DFT results

MgPb₃S₃Se(0 1 0) (Cm), 6.1 Å slab | r²SCAN | ionization potential (IP): 4.82 eV
AsAuZr₄(1 0 1) (P4/mcc), 8.4 Å slab | r²SCAN | γ_surf: 1.63 J m⁻²
LaYBC2 (I4mm), (100) surface, 7.5 Å film | BEEF-vdW (remark: doubtful: the cells may differ in a second way, such as a distortion that only some of them made, so their differences needn't come from the stated change) | work function: 3.76 eV
Ge₆Mg₅O₁₈Pb (P1), close dopant pair | r²SCAN (remark: doubtful: the reference from which the result counts may be unsound) | defect–defect interaction energy (negative if attractive): -1.239 eV
CoCu₂Ni₃ (P3m1) | r²SCAN | atomic volume: 10.8 Å3/atom
BiIn₅(101̄0) (R32), 9.9 Å slab | DFT-LDA (remark: doubtful: the cells may differ in a second way, such as a distortion that only some of them made, so their differences needn't come from the stated change) | DOS within ~0.2 eV of EF: 0.381 states/eV per atom
Al₄MgY (Immm) | DFT-LDA | theoretical energy band gap: 0.00 eV
InGa3Se3S (Pm), sheet, 2 layers | r2SCAN+D3(BJ) (remark: doubtful) | electron affinity (EA): 4.06 eV